| Formula | Case | Theory | Remark | ¹⁷O quadrupole coupling constant [MHz] | Spin density integrated over the atom's Voronoi cell [electrons] |
|---|---|---|---|---|---|
| ferroelectric orthorhombic HfO2 | Sc on the Hf site (Sc_Hf), charge +1, spin 1, about C1 symmetry, nucleus: O with 3 Hf at 2.02 to 2.22 Å, 2.57 Å from the atom with the most spin | r2SCAN on HSE06 geometries | a lower, rearranged state exists; the electron may be partly the host's own | 1.98 | 0.107 |
| theta-Al2O3 | Mg–Si defect pair (Mg_Al–Si_Al), charge -1, spin 1/2, on the Al site with 4 O at a mean 1.77 Å and the Al site with 6 O at a mean 1.93 Å, about C1 symmetry, nucleus: O with 1 Si at 1.71 Å and 2 Al at 1.87 to 1.90 Å, 1.71 Å from the atom with the most spin | r2SCAN on HSE06 geometries | this charge is never the stable one | 3.51 | 0.076 |